{"compound": "CH2NH adsorbate on TaSi2(10-12), Si-terminated", "method": "rev-vdW-DF2", "remark": "the surface itself rearranges", "zero-point energy change on adsorption [eV]": 0.09, "net Bader charge on the adsorbate [e]": -1.15, "work function change on adsorption (one adsorbate per 1.53 nm²) [eV]": -0.28, "highest harmonic wavenumber of the adsorbate [cm-1]": 3353}